{"compound": "ZrCu4Zn5 intermetallic", "space_group": "P4/mmm", "method": "r²SCAN", "reflectivity (450 nm) [%]": 44, "reflectivity (550 nm) [%]": 54, "reflectivity (633 nm) [%]": 76, "reflectivity (650 nm) [%]": 79}
{"compound": "ordered BaMg2Sn1.5Ge0.5", "space_group": "P-4m2", "method": "r²SCAN", "reflectivity (450 nm) [%]": 54, "reflectivity (550 nm) [%]": 47, "reflectivity (633 nm) [%]": 38, "reflectivity (650 nm) [%]": 38}
{"compound": "CoRh4CuGa2 intermetallic", "space_group": "P4/mmm", "method": "r²SCAN", "reflectivity (450 nm) [%]": 55, "reflectivity (550 nm) [%]": 58, "reflectivity (633 nm) [%]": 59, "reflectivity (650 nm) [%]": 59}
{"compound": "BaZnGa2Ge (barium zinc gallium germanide)", "space_group": "Imm2", "method": "r²SCAN", "reflectivity (450 nm) [%]": 60, "reflectivity (550 nm) [%]": 56, "reflectivity (633 nm) [%]": 53, "reflectivity (650 nm) [%]": 54}